First-principles data

compound, space group, theory, remark, result
ZrRb₂SiO₅, #62, DFT-r2SCAN, -, electron band mass 1.40 m0
ZnVO₅P, #15, r2SCAN+U, -, modulus of the vanadium nuclear quadrupole coupling e²Qq/h 11.3 MHz; position of the highest-frequency peak in the vanadium NQR spectrum 2.39 MHz; EFG V_zz (P) 2.06 ×10²¹ V/m²; quadrupole asymmetry parameter for phosphorus 0.55
CuRb₂ClF₃, #41, r2SCAN+U, -, Bader partial charge averaged over Rb sites 0.89 e; Bader partial charge averaged over Cu sites 1.31 e; Bader partial charge averaged over Cl sites -0.73 e; Bader partial charge averaged over F sites -0.79 e
Re₂Sb₄O₁₃, #2, r2SCAN + spin-orbit coupling, -, valence-band spin splitting 0.00 meV; valence-band spin-splitting coefficient α 0.00 eV Å; conduction band spin-splitting energy 0.00 meV; conduction band spin splitting parameter α_c 0.00 eV Å
Rh2Zn3Ga2, C2/m, DFT-r2SCAN, -, average interband ε₂ between 800 and 2500 nm 28
Pd₃CeAs₂, #12, DFT-r2SCAN, -, plasma energy ħω_p 1.89 eV; Fermi velocity v_F (rms) 2.23 ×10⁵ m/s; ρλ 33.7 ×10⁻¹⁶ Ω m²; plasma frequency along the direction where it is lowest 1.49 eV; maximum Drude plasma frequency 2.17 eV; resistivity–mean free path product along the best axis 28.2 ×10⁻¹⁶ Ω m²
SnSr₂Ge, #38, DFT-r2SCAN, -, real relative permittivity (n² − k²) at 633 nm 17; imaginary dielectric function ε_2(633 nm) 11
Fe₂P₅O₁₅, #7, r2SCAN+U, -, ΔH_f -2.27 eV per atom
C₁₆H₁₈, #14, r2SCAN+rVV10, -, electron band mass 1.60 m0
C₆H₁₂O₄, #13, r2SCAN + spin-orbit coupling, -, valence-band spin splitting 0.00 meV; valence-band spin-splitting coefficient α 0.00 eV Å; conduction band spin-splitting energy 0.00 meV; conduction band spin splitting parameter α_c 0.00 eV Å
InPt₅Te, #123, DFT-r2SCAN, -, Bader partial charge averaged over Pt sites -0.36 e; Bader partial charge averaged over In sites 1.18 e; Bader partial charge averaged over Te sites 0.64 e
HfCrSc₂S₆, #146, DFT-r2SCAN, -, modulus of elasticity in shear 36.3 GPa; Young's modulus E 94.9 GPa; negative ratio of transverse to axial strain 0.31; density 4.14 g/cm^3; bulk modulus −V(∂P/∂V) 82.4 GPa; elastic anisotropy index Aᵁ 0.07
orthorhombic barium disilicide, -, r2SCAN shifted to the HSE06 gap, -, n(0) 3.38; electronic part of the relative permittivity (ε_el) 11.5; refractive index at 589 nm 4.21; long-wavelength Δn 0.041; birefringence value (Δn) at λ = 589 nm 0.745; direct absorption onset at α = 1 μm⁻¹ 1.43 eV
bismuth octaborate, #2, DFT-r2SCAN, -, mean Bader atomic volume of bismuth 20.6 Å^3; mean Bader atomic volume of boron 1.5 Å^3; mean Bader atomic volume of oxygen 15.7 Å^3
V14WFe, Cmmm, DFT-r2SCAN, -, V 3d partial density of states at the Fermi level per eV per V atom 1.16; W 5d partial density of states at the Fermi level per eV per W atom 0.46; Fe 3d partial density of states at the Fermi level per eV per Fe atom 0.64
Au₂CuMn, #225, DFT-r2SCAN, -, mean Bader atomic volume of manganese 10.6 Å^3; mean Bader atomic volume of copper 11.6 Å^3; mean Bader atomic volume of gold 19.9 Å^3
PtK₂H₄, #136, DFT-r2SCAN, -, ΔH_f -0.49 eV per atom
In₂Mn₃Sb₃O₁₄, #12, r2SCAN+U, -, elastic constant C44 99.3 GPa; elastic constant C55 91.7 GPa; elastic constant C66 76.8 GPa; elastic constant C15 23.4 GPa; elastic constant C25 -11.6 GPa; elastic constant C35 14.6 GPa
ScY₂Si₂, #127, DFT-r2SCAN, -, volume-specific absorption cross-section σ_abs/V of a small sphere in H₂O (400–700 nm) 15 μm²/μm³; volume-specific absorption cross-section σ_abs/V of a small sphere in H₂O (700–1350 nm) 5.1 μm²/μm³
NdCe₃Cs₄S₈, #166, DFT-HSE06, 4f levels left out, calculated band gap 2.79 eV
Ni2PtAu, P4/mmm, DFT-r2SCAN, -, density of states at the Fermi level with spin-orbit coupling 0.97 per eV per atom
AlIrRuZr, #216, DFT-HSE06, -, calculated direct band gap 0.74 eV; calculated SOC-corrected band gap 0.60 eV; calculated lowest direct energy gap with spin–orbit effects 0.66 eV
Y3CS2, C2/m, DFT-r2SCAN, -, plasma energy ħω_p 4.06 eV; Fermi velocity v_F (rms) 6.96 ×10⁵ m/s; ρλ 21.4 ×10⁻¹⁶ Ω m²; plasma frequency along the direction where it is lowest 3.49 eV; maximum Drude plasma frequency 4.41 eV; resistivity–mean free path product along the best axis 18.6 ×10⁻¹⁶ Ω m²
CoYb₂H₅, #107, DFT-r2SCAN, -, μ_Yb -0.15 μB; μ_Co 0.32 μB